Calculated properties

compound & symmetry & functional & small-sphere absorption in water over the 400–700 nm range [μm²/μm³] & small-sphere absorption in water over the 700–1350 nm range [μm²/μm³] \\
\hline
Cu5ZnGe & Cmmm & DFT-r2SCAN & 23 & 2.6 \\